compound, symmetry, system, functional, remark, result
In2Te3 (diindium tritelluride), "C2/m, #12", "free-standing 2D crystal, 1 layer", r2SCAN+D3(BJ), -, electron affinity 4.02 eV
Ta5Mo4Pt, P4/mmm, -, HSE06, -, calculated band gap 0.00 eV
ordered ZnS0.375Se0.625, "R3m, #160", "neutral Se vacancy (site 4 of 5), 48-atom cell, from the pure elements", r2SCAN+rVV10, doubtful: it includes the strain energy of another functional's geometry, defect formation energy 4.11 eV
Cu7Nb6, "R-3m, #166", "(10-11) facet, 12.6 Å film", HSE06, -, density of states within about 0.2 eV of the Fermi level 0.683 states/eV per atom
AlSc2YC, "P4/mmm, #123", -, WC, -, density of states within about 0.4 eV of the Fermi level 0.464 states/eV per atom
FeCrCu4Si2Se8, "Amm2, #38", -, PBEsol, -, volume 20.7 Å³/atom
Ga3AuSc4, "Pmm2, #25", "neutral Sc self-interstitial, 32-atom cell", r2SCAN, -, largest shift of a host atom 1.163 Å
Sn2Ti2Sc2O, "I4/mmm, #139", -, MACE-MPA-0 (machine-learned potential), -, bulk modulus 94 GPa